{"compound": "scandium oxide fluoride", "space_group": "Fddd, No. 70", "method": "r2SCAN meta-GGA", "theoretical band gap [eV]": 5.28}